First-principles data

We ran SCAN+rVV10 on MgCo$_{3}$Al$_{2}$ intermetallic [P4/mmm] and found that its density of states within about 0.2 eV of the Fermi level is 0.298 states/eV per atom.
When La2GaSi [Pmc21] is calculated with hybrid DFT (HSE06), the density of states within about 0.2 eV of the Fermi level is 0.747 states/eV per atom.
When the gold indium tin antimonide Au$_{2}$InSn$_{2}$Sb [P$\bar{4}$m2] is calculated with hybrid DFT (HSE06), the density of states within about 0.2 eV of the Fermi level is 0.370 states/eV per atom.
When ScLaPS [R3m] is calculated with DFT (r2SCAN), the density of states within about 0.2 eV of the Fermi level is 0.362 states/eV per atom, the mean Fermi velocity is 6.264 10⁵ m/s, the Drude plasma energy (mean over directions) is 4.476 eV, the Drude plasma energy (in the basal plane) is 4.428 eV, the Drude plasma energy (along c) is 4.569 eV and the resistivity times mean free path, ρλ (mean over directions) is 17.07 10⁻¹⁶ Ω m².
We ran r2SCAN-L on the titanium tantalum boride Ti$_{2}$TaB$_{6}$ [P6/mmm] and found that its density of states within about 0.2 eV of the Fermi level is 0.227 states/eV per atom.
When Ti$_{3}$Mo$_{2}$Pt intermetallic [P4/mmm] (at 4 GPa) is calculated with MS2, the density of states within about 0.2 eV of the Fermi level is 0.998 states/eV per atom.
When TaW$_{2}$ intermetallic [Fd$\bar{3}$m] is calculated with DFT-PBEsol, the density of states within about 0.2 eV of the Fermi level is 0.922 states/eV per atom, the Drude plasma energy (mean over directions) is 3.963 eV and the resistivity times mean free path, ρλ (mean over directions) is 11.00 10⁻¹⁶ Ω m².
We ran DFT (r2SCAN) on the scandium tantalum vanadium oxide Sc$_{6}$TaVO$_{2}$ [Fm$\bar{3}$m] and found that its density of states within about 0.2 eV of the Fermi level is 0.873 states/eV per atom, its spin polarisation near the Fermi level is -30.10 % and its largest spin moment on one atom is 2.999 μB.
We ran optB88-vdW on the titanium zirconium tantalum selenide TiZrTaSe$_{6}$ [P3m1] and found that its density of states within about 0.2 eV of the Fermi level is 0.402 states/eV per atom.
When Hf2BTe [R-3m] is calculated with LDA (VWN), the density of states within about 0.2 eV of the Fermi level is 0.433 states/eV per atom and the mean Fermi velocity is 5.031 10⁵ m/s.
When FeGeO3 [Pmma] is calculated with r2SCAN+rVV10, the density of states within about 0.2 eV of the Fermi level is 0.095 states/eV per atom, the spin polarisation near the Fermi level is -85.44 % and the largest spin moment on one atom is 3.539 μB.
We ran DFT (LDA) on TaPd2 [Immm] and found that its density of states within about 0.2 eV of the Fermi level is 0.591 states/eV per atom and its mean Fermi velocity is 5.107 10⁵ m/s.
We ran DFT (r2SCAN) on Ti$_{4}$IrRh intermetallic [P4/mmm] and found that its density of states within about 0.2 eV of the Fermi level is 0.389 states/eV per atom, its Drude plasma energy (mean over directions) is 3.788 eV, its Drude plasma energy (in the basal plane) is 4.101 eV, its Drude plasma energy (along c) is 3.065 eV, its resistivity times mean free path, ρλ (mean over directions) is 16.23 10⁻¹⁶ Ω m² and its resistivity times mean free path, ρλ (in the basal plane) is 13.92 10⁻¹⁶ Ω m².
We ran rVV10 on TiSSe [R$\bar{3}$m] and found that its density of states within about 0.2 eV of the Fermi level is 0.258 states/eV per atom.
We ran PBEsol+SOC on ReNiPdSe6 [P312] (on the lattice of MnNiPdSe6) and found that its density of states within about 0.2 eV of the Fermi level is 0.752 states/eV per atom.
When TaRu$_{3}$Al$_{2}$ intermetallic [P4/mmm] is calculated with HISS, the density of states within about 0.2 eV of the Fermi level is 0.212 states/eV per atom, the shear modulus (Hill average) is 147.2 GPa, the Young's modulus (Hill average) is 369.9 GPa, the elastic constant C11 is 502.4 GPa, the elastic constant C12 is 132.6 GPa and the elastic constant C13 is 134.3 GPa.